crystal  symmetry  case  theory  As–Ca nearest-neighbour bond length for charge -2 [Å]  arsenic displacement from the lattice site in the -2 charge state [Å]
CaF2  Fm-3m  As on F's site  DD-RSH-CAM  2.62  0.90